Calculated properties

HfZr3O8 (I-42m); r²SCAN; shear sound speed (polycrystalline) 3.119 km/s; θD^el 465.7 K
Ta2Cu (Fmmm); GGA-PBEsol; shear sound speed (polycrystalline) 2.034 km/s; θD^el 272.3 K
ordered ZnGe0.5Si0.5Sb0.5P1.5 (P1, no. 1); GGA-PBEsol; shear sound speed (polycrystalline) 3.208 km/s; θD^el 384.4 K
Ti2Ni5Pd (C222); PET-OMat-S (machine-learned potential); shear sound speed (polycrystalline) 3.033 km/s; θD^el 437.4 K